{"compound": "Zr3NiO", "space_group": "Cmcm, orthorhombic", "system": "ε_biax = +1% in the (001) plane", "method": "MACE-MPA-0 (machine-learned potential)", "elastic strain energy [meV per atom]": 1.897, "average in-plane stress (tensile positive) [GPa]": 1.834}
{"compound": "ZnInAsSe", "space_group": "R3m, rhombohedral", "system": "ε_biax = -0.5% in the (0001) plane", "method": "DFT (PBEsol)", "elastic strain energy [meV per atom]": 0.637, "average in-plane stress (tensile positive) [GPa]": -0.588}
{"compound": "SrCdBiF", "space_group": "P4/nmm", "system": "+2% uniaxial strain along [110]", "method": "DFT (PBEsol)", "elastic strain energy [meV per atom]": 1.209, "tension-positive uniaxial stress [GPa]": 0.800}
{"compound": "WZrS2Se2", "space_group": "P3m1, trigonal", "system": "ε_biax = +0.8% in the (0001) plane", "method": "GFN1-xTB (tight binding)", "remark": "doubtful: it relaxed to a cell whose proportions differ from the given one's by over 8%", "elastic strain energy [meV per atom]": 1.454, "average in-plane stress (tensile positive) [GPa]": 1.386}
{"compound": "strontium metavanadate", "space_group": "C2/m, monoclinic", "system": "ε_biax = +0.8% in the (010) plane", "method": "DFT (PBEsol)", "elastic strain energy [meV per atom]": 0.564, "average in-plane stress (tensile positive) [GPa]": 0.837}
{"compound": "BaHBrCl", "space_group": "Pm, monoclinic", "system": "ε_biax = -0.5% in the (001) plane", "method": "WC", "elastic strain energy [meV per atom]": 0.188, "average in-plane stress (tensile positive) [GPa]": -0.227}
{"compound": "MgTlBiCl6", "space_group": "P312, trigonal", "system": "ε_biax = -1.2% in the (11-20) plane", "method": "DFT (r2SCAN)", "elastic strain energy [meV per atom]": 0.546, "average in-plane stress (tensile positive) [GPa]": -0.233}
{"compound": "LiCdPTe4", "space_group": "I-4, tetragonal", "system": "-1.6% [110] uniaxial strain", "method": "DFT (PBEsol)", "elastic strain energy [meV per atom]": 0.338, "tension-positive uniaxial stress [GPa]": -0.218}
{"compound": "GaAl2As3", "space_group": "I-4m2, tetragonal", "system": "ε_biax = +1.2% in the (110) plane", "method": "DFT-LDA", "elastic strain energy [meV per atom]": 2.244, "average in-plane stress (tensile positive) [GPa]": 1.323}
{"compound": "zincblende indium(III) phosphide", "space_group": "F-43m, cubic", "system": "ε_biax = -2% in the (110) plane", "method": "DFT (r2SCAN)", "elastic strain energy [meV per atom]": 8.750, "average in-plane stress (tensile positive) [GPa]": -2.748}
{"compound": "Ti4ZnInN2", "space_group": "P-6m2, hexagonal", "system": "-1% [1-100] uniaxial strain", "method": "PET-MAD-S 1.6 (machine-learned potential)", "elastic strain energy [meV per atom]": 0.990, "tension-positive uniaxial stress [GPa]": -2.302}
{"compound": "K2NaInI4", "space_group": "P2/m, monoclinic", "system": "-0.75% [010] uniaxial strain", "method": "DFT (r2SCAN)", "elastic strain energy [meV per atom]": 0.090, "tension-positive uniaxial stress [GPa]": -0.094}
{"compound": "VFe4AlSi2", "space_group": "R-3m, rhombohedral", "system": "biaxially strained by -2.25% in the (10-10) plane, cell otherwise fixed", "method": "SevenNet-l3i5 (machine-learned potential)", "elastic strain energy [meV per atom]": 23.95, "average in-plane stress (tensile positive) [GPa]": -16.03}
{"compound": "HZnOF", "space_group": "Pnma, orthorhombic", "system": "applied [100]–[010] shear of +3%", "method": "DFT (r2SCAN)", "elastic strain energy [meV per atom]": 0.938, "shear stress [GPa]": 1.071}
{"compound": "AlNbO4", "space_group": "P2/c", "system": "-2% biaxial strain in the (100) plane", "method": "DFT-LDA", "elastic strain energy [meV per atom]": 4.515, "average in-plane stress (tensile positive) [GPa]": -2.896}
{"compound": "Ge2Sn3", "space_group": "R3m, rhombohedral", "system": "ε_biax = +3% in the (0001) plane", "method": "LC-ωPBE", "elastic strain energy [meV per atom]": 27.40, "average in-plane stress (tensile positive) [GPa]": 4.950}
{"compound": "B4PAsSb2", "space_group": "Amm2, orthorhombic", "system": "ε_biax = -0.75% in the (010) plane", "method": "DFT (r2SCAN)", "elastic strain energy [meV per atom]": 1.814, "average in-plane stress (tensile positive) [GPa]": -2.484}
{"compound": "TaNbCo2Si2", "space_group": "P-4m2, tetragonal", "system": "ε_biax = -0.75% in the (001) plane", "method": "WC", "elastic strain energy [meV per atom]": 2.089, "average in-plane stress (tensile positive) [GPa]": -3.067}
{"compound": "CsAgSnCl6", "space_group": "P312, trigonal", "system": "applied [11-20]–[1-100] shear of +2.25%", "method": "DFT (PBEsol)", "elastic strain energy [meV per atom]": 0.224, "shear stress [GPa]": 0.095}
{"compound": "CsCuSe", "space_group": "Cmcm, orthorhombic", "system": "+2.4% [100] uniaxial strain", "method": "MACE-MPA-0+D3(BJ) (machine-learned potential)", "elastic strain energy [meV per atom]": 0.934, "tension-positive uniaxial stress [GPa]": 0.351}
{"compound": "Ni2SnSb", "space_group": "P-6m2, hexagonal", "system": "ε_biax = +2.4% in the (0001) plane", "method": "MACE-MPA-0 (machine-learned potential)", "elastic strain energy [meV per atom]": 12.31, "average in-plane stress (tensile positive) [GPa]": 4.507}
{"compound": "Ag2PtF6", "space_group": "R-3", "system": "+2.25% shear strain between [1-100] and [0001]", "method": "DFT (r2SCAN)", "elastic strain energy [meV per atom]": 0.232, "shear stress [GPa]": 0.235}
{"compound": "cubic trilithium antimonide", "system": "biaxially strained by +3% in the (001) plane, cell otherwise fixed", "method": "DFT (r2SCAN)", "elastic strain energy [meV per atom]": 6.374, "average in-plane stress (tensile positive) [GPa]": 1.917}
{"compound": "GaAl2P2As", "space_group": "P3m1, trigonal", "system": "biaxially strained by +2.25% in the (0001) plane, cell otherwise fixed", "method": "DFT (PBEsol)", "elastic strain energy [meV per atom]": 12.34, "average in-plane stress (tensile positive) [GPa]": 4.072}